trigonal zirconium tin platinum selenide Zr<sub>2</sub>SnPtSe<sub>8</sub> (space group P3m1) was studied in HSE06+D3(BJ), where its volume equals 23.0 Å³ per atom.

tetragonal intermetallic TiCoAl<sub>5</sub> (space group P4/mmm) was studied in DFT (PBEsol), where its ρ(300 K) equals 11.9 micro-ohm cm.